Calculated properties

Cs2CuCrS4 (space group Fddd) by r²SCAN -> formation energy from the elements -1.02 eV atom⁻¹
Sc2GeSe (space group P4/mmm) by r2SCAN+rVV10 -> formation energy from the elements -1.43 eV atom⁻¹
cadmium germanium phosphide chalcopyrite by HSE06 -> formation energy from the elements -0.16 eV atom⁻¹ [experiment: formation enthalpy -97.2 kJ/mol]
RbSbS3 (space group P21) by r2SCAN+rVV10 -> formation energy from the elements -0.66 eV atom⁻¹
LiPtGe (space group P6_3/mmc) by r2SCAN+rVV10 -> formation energy from the elements -0.62 eV atom⁻¹
VTcAl (space group P-3m1) by r²SCAN -> formation energy from the elements -0.34 eV atom⁻¹
AuCu3-type YbTl3 by r²SCAN -> formation energy from the elements -0.29 eV atom⁻¹ [experiment: formation enthalpy -26.21 kcal/mol (AuCu3 type, 298 K, DTA)]
Ag2GeS3 (space group Cc) by r²SCAN -> formation energy from the elements -0.29 eV atom⁻¹ [experiment: Ag2GeS3 (Cmc21): formation enthalpy -198 kJ/mol, or -0.342 eV/atom (298 K, EMF)]
Zn2As2O7 (space group C2/c) by r2SCAN+rVV10 -> formation energy from the elements -1.52 eV atom⁻¹
Nd2Cu2Hg (space group P4/mbm) by r²SCAN -> formation energy from the elements -0.31 eV atom⁻¹
GdBN2 (space group R-3c) by r²SCAN -> formation energy from the elements -1.59 eV atom⁻¹
FeGa2Al6 (space group P-1) by r²SCAN -> formation energy from the elements 0.02 eV atom⁻¹
CaZnTeSe (space group P3m1) by r2SCAN+rVV10 -> formation energy from the elements -1.29 eV atom⁻¹
Ca2Cd2TeSe3 (space group C2) by HSEsol -> formation energy from the elements -1.23 eV atom⁻¹
Ba2CaTeO6 (space group Fm-3m) by r²SCAN -> formation energy from the elements -2.65 eV atom⁻¹
Y6AlSi2 (space group Immm) by r²SCAN -> formation energy from the elements -0.57 eV atom⁻¹
LaCeN2 (space group R-3m) by r²SCAN -> formation energy from the elements -1.62 eV atom⁻¹
PdCrO2 (space group R-3m) by r²SCAN -> formation energy from the elements -1.69 eV atom⁻¹
Hf2ZrC3 (space group P-3m1) by r²SCAN -> formation energy from the elements -1.05 eV atom⁻¹
RaAl(BO3)F2 (space group P-62c) by r²SCAN -> formation energy from the elements -3.42 eV atom⁻¹
NbWSe4 (space group P-6m2) by rev-vdW-DF2 -> formation energy from the elements -0.70 eV atom⁻¹
defect chalcopyrite zinc gallium telluride by HSEsol -> formation energy from the elements -0.47 eV atom⁻¹
Na2MgZr(PO4)2(SO4) (space group Cc) by r2SCAN+rVV10 -> formation energy from the elements -2.59 eV atom⁻¹
Cu2GeTe2Se (space group Cmc2_1) by r²SCAN -> formation energy from the elements -0.14 eV atom⁻¹